The 99Ru Mössbauer effect in Al3RuY3 (space group C2/m, #12) was studied in r²SCAN, where its isomer shift against Ru metal (Ru) equals -0.01 mm/s, its quadrupole coupling (Ru) equals -0.69 mm/s, its field gradient Vzz (Ru) equals -8.87 ×10²¹ V/m² and its field gradient's asymmetry (Ru) equals 0.54.

The 99Ru Mössbauer effect in Ir2RuCo (space group I4/mmm, #139) was studied in r²SCAN, where its isomer shift against Ru metal (Ru) equals -0.13 mm/s, its quadrupole coupling (Ru) equals -0.05 mm/s, its field gradient Vzz (Ru) equals -0.64 ×10²¹ V/m² and its field gradient's asymmetry (Ru) equals 0.00.

Within r²SCAN, the 99Ru Mössbauer spectrum of ScRuGa2 (space group P21/m) is found to have an isomer shift against Ru metal (Ru) of -0.33 mm/s, a quadrupole coupling (Ru) of -0.35 mm/s, a field gradient Vzz (Ru) of -4.58 ×10²¹ V/m² and a field gradient's asymmetry (Ru) of 0.12.

The 99Ru Mössbauer spectrum of RuPtAs6 (space group C2/m) was studied in r²SCAN, where its isomer shift against Ru metal (Ru) equals -0.35 mm/s, its quadrupole coupling (Ru) equals -0.10 mm/s, its field gradient Vzz (Ru) equals -1.33 ×10²¹ V/m² and its field gradient's asymmetry (Ru) equals 0.53.

The 99Ru Mössbauer effect in Pt3RuLa2As4 (space group P-4m2, #115) was studied in r²SCAN, where its isomer shift against Ru metal (Ru) equals -0.72 mm/s, its quadrupole coupling (Ru) equals -0.46 mm/s, its field gradient Vzz (Ru) equals -5.92 ×10²¹ V/m² and its field gradient's asymmetry (Ru) equals 0.00.

The 99Ru Mössbauer effect in Rh6RuMg (space group P4/mmm, #123) was studied in r²SCAN, where its isomer shift against Ru metal (Ru) equals -0.08 mm/s, its quadrupole coupling (Ru) equals -0.03 mm/s, its field gradient Vzz (Ru) equals -0.38 ×10²¹ V/m² and its field gradient's asymmetry (Ru) equals 0.00.

Within r²SCAN, the 99Ru Mössbauer effect in Zn6RuMg (space group C2/m, #12) is found to have an isomer shift against Ru metal (Ru) of -0.65 mm/s, a quadrupole coupling (Ru) of -0.24 mm/s, a field gradient Vzz (Ru) of -3.16 ×10²¹ V/m² and a field gradient's asymmetry (Ru) of 0.26.

Within r²SCAN, the 99Ru Mössbauer spectrum of CaRuSn (space group P4/nmm) is found to have an isomer shift against Ru metal (Ru) of -0.56 mm/s, a quadrupole coupling (Ru) of 0.44 mm/s, a field gradient Vzz (Ru) of 5.71 ×10²¹ V/m² and a field gradient's asymmetry (Ru) of 0.00.